Computed values

Formula & Space group & Case & Method & Remark & Result \\
\hline
gaseous ZrCl4(PH3) & - & name: tetrachloro(phosphine)zirconium & binary-encounter-Bethe (BEB) theory on Hartree-Fock orbitals with an ωB97M-V threshold & not checked against measurements; Hartree-Fock's electronic state may differ from DFT's & maximum total ionisation cross section by electron impact 19.9 Å²; electron energy at the ionization cross section maximum 70 eV \\
the reaction cyclo[C(CH2CH3)(SiCl3)CHCHCHCH]* → cyclo[C(CH2CH3)(SiCl2)CHCHCHCH]* + Cl* on Si-terminated IrSi(011) (axes b < a < c) & - & - & RPBE//rev-vdW-DF2 & not checked against measurements & reaction energy for separately adsorbed reactants and products -1.34 eV \\
ZrO₂ & P4₂/nmc & Ni at the Zr position & DD-RSH-CAM & this method missed its lab check on levels & no-phonon line energy for electron trapping by the defect in charge state -1 4.42 eV; lattice relaxation energy for electron capture by the -1 charge state 1.48 eV; average phonon energy ⟨ħω⟩ for electron trapping at a defect of charge -1 67 meV; HR factor S, lower limit (e⁻ capture, charge state -1) 22.0; classical energy barrier to non-radiative electron capture by the defect in charge state -1 1.47 eV; luminescence peak if a centre of charge -1 captures an electron radiatively 2.95 eV \\
the gas-phase reaction Sn(dmamp)2 + HF → SnF(dmamp) + Hdmamp & - & dmamp: 1-dimethylamino-2-methyl-2-propoxo & ωB97M(2)//PBE0-D3(BJ) & not checked against measurements; the saddle lies below the separated products; the reactants first form a complex; the barrier from the reactants' complex may be much higher & single-step enthalpy of the transition state relative to separated reactants at 298 K -26.4 kJ/mol \\
gallium-doped Hf₀.₅Zr₀.₅O₂ in the polar Pca2_1 phase, Ga on 6.25% of cation sites with compensating V_O on 1.56% of O sites & - & (001) thin film, in-plane biaxial strain 0%, one Hf₁₅Zr₁₅Ga₂O₆₃ quasirandom supercell, homogeneous ferroelectric switching along the Pbcm path in which O²⁻ penetrates the cation planes & r²SCAN & the same calculation in r2SCAN+rVV10 missed its lab check; real films switch at far lower fields & homogeneous-switching coercive field from the path's steepest slope, forward 17.4 MV/cm; intrinsic coercive field from the maximum slope of the switching path, backward 15.4 MV/cm \\
interstitial H in a non-crystalline In-Ga-Zn mixed oxide (In:Ga:Zn = 2:1:1 by moles of metal) & - & charge +1 (hydroxyl), O–In bond lengths 2.13, 2.39 and 2.57 Å, H to next O 2.67 Å & r²SCAN & a learned potential made the glass; this method's wavenumbers just missed their lab check & O-H stretching mode frequency (harmonic) 3708 1/cm; O–H distance 0.968 Å; Bader charge of H 0.56 e \\
gaseous Hf(SiH3)(OMe)3 & - & name: trimethoxo(silyl)hafnium & r2SCAN-D4//ωB97X-D3(BJ) & not checked against measurements; the ion is at best metastable & vertical photodetachment energy of the anion 1.01 eV \\
gaseous MoOBr & - & name: bromooxomolybdenum & CCSD(T)//ωB97X-D3(BJ) & not checked against measurements & first vertical ionization energy 8.35 eV; ionization energy (adiabatic) 8.23 eV; electron affinity at the fixed neutral geometry 1.47 eV \\
antipolar o-HfO₂ (Pbca) with Si substituted at 6.25% of the cation sites & - & +3% biaxial strain relative to the polar phase's (111) plane, lowest-energy orientation for this phase, one Hf₃₀Si₂O₆₄ SQS cell & HSE06 on r2SCAN+rVV10 geometries & not checked against measurements & calculated band-gap energy (counting any defect levels) 5.5 eV \\
reduced-density amorphous InGaZnO₄ (ρ = 5.24 g cm⁻³) & - & H atom (neighbours Ga at 1.57 Å (which has 3 O); nearest O at 2.40 and 2.65 Å) at interstitial H (charge -1; as H on metal; nearest metals Ga at 1.6 Å, Ga at 2.5 Å, In at 2.7 Å, Ga at 3.2 Å and Ga at 3.8 Å) & r²SCAN & such values missed their lab check, which had only other elements; a learned potential made the glass; usually not the lowest form at this charge & ²H quadrupole coupling constant C_Q 0.077 MHz; asymmetry parameter η of the electric field gradient tensor 0.02 \\
3R-MoS2 & R3m & interstitial As, with the pure elements as reservoirs & r2SCAN+rVV10 with HSE06 band edges & a lower state may be missing; not checked against measurements & E_form (EF at midgap) 4.25 eV; most stable charge state with the Fermi level at midgap -1 e \\
the product complex of the gas-phase protolysis Rh(CH2CHCH2)3 + CH3CH(CH3)OH → Rh(CH3CH(CH3)O)(CH2CHCH2)2 + CH3CHCH2 & - & singlet & PBE0-D3(BJ)//ωB97X-D3(BJ) & not checked against measurements & enthalpy relative to the separated reactants at 298 K 18.6 kJ/mol \\
CaPb₃ & Pm3̄m & geometry optimized at the r²SCAN level & HSE06 + Boltzmann transport with a constant mean free path & the same calculation in r2SCAN missed its lab check; the lattice has imaginary phonons at 295 K in one or more functionals & Hall carrier density at 295 K from the absolute value of the average Hall coefficient 0.268 ×10²² cm⁻³; carrier Hall mobility normalised to a mean free path of 1 nm at 295 K 10.3 cm2/V·s \\
wurtzite GaN & P63mc & Sc on Ga's site next to a vacancy of N, net spin 0 μB at charge +1 and 1 μB at charge 0 & r²SCAN & this method missed its lab check & (+1/0) CTL above the VBM 2.05 eV; (+1/0) CTL below the CBM 0.31 eV \\
unsupported 5-cation-layer Hf₀.₅Zr₀.₅O₂ (101) slab cleaved from the tetragonal P42/nmc phase & - & Miller indices referred to a 3.6 × 3.6 × 5.2 Å cell, alternating Hf and Zr planes, 3 H₂O adsorbed per 45 Å² cell on each surface & r2SCAN+rVV10 & not checked against measurements; it may have no barrier to the lower form; sensitive to the arrangement of H; only metastable & average bond length in cation layer 1 from the surface with the higher vacuum level 2.112 Å; average bond length in cation layer 2 from the surface with the higher vacuum level 2.132 Å; average bond length in cation layer 3 from the surface with the higher vacuum level 2.141 Å; average bond length in cation layer 4 from the surface with the higher vacuum level 2.134 Å; average bond length in cation layer 5 from the surface with the higher vacuum level 2.113 Å \\
2×1-reconstructed Si(100) surface with each dimer atom capped by a single hydrogen atom & - & reaction Si-H* + SiH3(NSi2H6) → Si-SiH3* + disilazane (ligand exchange on a hydrogen-ended surface), 1.18 nm² supercell & transition-state theory on r2SCAN+rVV10 & not checked against measurements & lg(r/s⁻¹) per vacant site for reaction from the gas phase at 100 °C and 1 Torr -18.1; lg(r/s⁻¹) per vacant site for reaction from the gas phase at 200 °C and 1 Torr -14.3; lg(r/s⁻¹) per vacant site for reaction from the gas phase at 300 °C and 1 Torr -11.7; lg(r/s⁻¹) per vacant site for reaction from the gas phase at 400 °C and 1 Torr -9.9; log10(k/s⁻¹) from the adsorbed state at 100 °C -11.2; log10(k/s⁻¹) from the adsorbed state at 200 °C -6.3 \\